* NH2/NH-terminated β-Si3N4(0001) with 6.0 NH2 nm⁻² and 6.0 NH nm⁻², Br atom (bonded to Br, and to N of the surface; accepting an H bond from N) of intact adsorbed Br2, surface coverage 0.67 nm⁻²: r2SCAN ΔSCF on r2SCAN+rVV10 geometries (remark: not checked against measurements) Br 3d5/2 initial-state shift vs Br bound to Br in gaseous Br2 -1.57 eV